* AcPtGe [P-6m2]: r²SCAN density 11.05 g/cm³, energy above competing phases 30 meV/atom, cohesive energy 5.50 eV/atom, states at Fermi level 0.75 per eV per atom